AuCa2LiN2 [P4_2/mnm]
functional: r2SCAN
modulus of rigidity (G): 45.3 GPa
Young's modulus: 115 GPa
Poisson's ratio (μ): 0.27
crystal density: 5.35 g/cm^3
B: 79.1 GPa
universal anisotropic index: 0.93

NaO2Pu [C2/c]
functional: r2SCAN+U
atomic volume: 15.1 A^3/atom